At the DFT-r2SCAN level, wurtzite CdTe (space group P63mc) (at 2 GPa) shows a dilatation ΔV/V of -4.343 %. At the DFT-r2SCAN level, trigonal MgZn2O3 (space group P3m1) (P = 5 GPa) shows a dilatation ΔV/V of -3.195 %. According to DFT-HSE06, In5Ga2P5As2 (space group R3m) (at 1 GPa) has a dilatation ΔV/V of -1.390 %. At the DFT-r2SCAN level, cristobalite-type BPO4 (space group I-4) (P = 12 GPa) shows a dilatation ΔV/V of -14.41 %. At the DFT-PBEsol level, tetragonal MnAl (space group P4/mmm) (P = 5 GPa) shows a dilatation ΔV/V of -2.809 %. At the r2SCAN+D3(BJ) level, trigonal ZrTaSnS6 (space group P3m1) (P = 1 GPa) shows a dilatation ΔV/V of -2.740 %. According to DFT-r2SCAN, tetragonal PbSe2 (space group I4/mcm) (P = 1.5 GPa) has a dilatation ΔV/V of -2.756 %. At the DFT-r2SCAN level, Be2CdZn2S5 (space group R3m) (at 8 GPa) shows a dilatation ΔV/V of -8.325 %. At the DFT-r2SCAN level, tetragonal Sc2Zr2CoNiZn2 (space group I4mm) (P = 4 GPa) shows a dilatation ΔV/V of -3.435 %. According to DFT-r2SCAN, rhombohedral TlBiS2 (space group R-3m) (P = 1 GPa) has a dilatation ΔV/V of -2.064 %. At the DFT-HSE06 level, trigonal FrRbAg2Te2 (space group P-3m1) (P = 3 GPa) shows a dilatation ΔV/V of -10.50 %. At the DFT-r2SCAN level, Al5P4As (space group I-4m2) (at 4 GPa) shows a dilatation ΔV/V of -4.085 %. At the DFT-r2SCAN level, rhombohedral B2PSb (space group R3m) (P = 4 GPa) shows a dilatation ΔV/V of -2.899 %. According to DFT-r2SCAN, rhombohedral In2GaAl2Sb5 (space group R3m) (P = 2 GPa) has a dilatation ΔV/V of -3.628 %. At the r2SCAN+D3(BJ) level, rhombohedral TiSnPtS6 (space group R3) (P = 2 GPa) shows a dilatation ΔV/V of -5.330 %. At the DFT-HSE06 level, trigonal InBNP (space group P3m1) (P = 5 GPa) shows a dilatation ΔV/V of -3.222 %. According to DFT-r2SCAN, SnGe (space group P-3m1) (at 1 GPa) has a dilatation ΔV/V of -1.911 %. At the DFT-r2SCAN level, CuAu-ordered CuAlS2 (P = 3 GPa) shows a dilatation ΔV/V of -3.046 %. At the r2SCAN+D3(BJ) level, rhombohedral HfZrSnS6 (space group R3) (P = 2 GPa) shows a dilatation ΔV/V of -5.391 %. At the DFT-r2SCAN level, trigonal LaMgNi2Ga2 (space group P-3m1) (P = 9 GPa) shows a dilatation ΔV/V of -8.159 %. At the DFT-r2SCAN level, trigonal Al3As2Sb (space group P3m1) (P = 4 GPa) shows a dilatation ΔV/V of -5.172 %. According to DFT-r2SCAN, hexagonal NaLuO2 (space group P63/mmc) (P = 6 GPa) has a dilatation ΔV/V of -5.438 %. At the DFT-r2SCAN level, tetragonal HfZrN2O (space group I4mm) (P = 12 GPa) shows a dilatation ΔV/V of -6.383 %. According to DFT-r2SCAN, tetragonal MgHf2Au3 (space group P4/mmm) (P = 7.5 GPa) has a dilatation ΔV/V of -5.472 %. According to DFT-r2SCAN, tetragonal Fe2Co (space group I4/mmm) (P = 8 GPa) has a dilatation ΔV/V of -3.679 %. At the DFT-r2SCAN level, CsScGeBr6 (space group P312) (at 1 GPa) shows a dilatation ΔV/V of -6.547 %. According to DFT-r2SCAN, trigonal Ni2AuSn2 (space group P3m1) (P = 12 GPa) has a dilatation ΔV/V of -7.301 %. According to DFT-r2SCAN, trigonal AlB2P3 (space group P3m1) (P = 12 GPa) has a dilatation ΔV/V of -7.908 %. According to DFT-HSE06, rhombohedral NaSc2BiO6 (space group R3) (P = 8 GPa) has a dilatation ΔV/V of -5.456 %. At the DFT-r2SCAN level, CaGeTe2 (space group R-3m) (at 1 GPa) shows a dilatation ΔV/V of -2.115 %. According to DFT-r2SCAN, trigonal AlBNP (space group P3m1) (P = 5 GPa) has a dilatation ΔV/V of -2.644 %. At the DFT-r2SCAN level, tetragonal ScPtPd2 (space group P4/mmm) (P = 5 GPa) shows a dilatation ΔV/V of -2.599 %.